{"formula": "BiZrSe", "sg": "Immm", "xc": "GGA-PBEsol", "bulk modulus [GPa]": 77}
{"formula": "ordered Mg0.5Cd0.5Se", "sg": "Pmc21", "xc": "r²SCAN", "remark": "without LO-TO splitting", "highest zone-center phonon [cm-1]": 287}